We ran DFT (r2SCAN) on WRu₂Pt (P4/mmm) and found that its L* (CIELAB colour) is 86, its a* is 0.00, its CIELAB b* (+ yellow, − blue) is 2 and its C* (CIELAB color) is 2.
When Sc₃As₂P (P-3m1) is calculated with DFT (r2SCAN), the L* (CIELAB colour) is 71, the a* is -1, the CIELAB b* (+ yellow, − blue) is 2 and the C* (CIELAB color) is 2.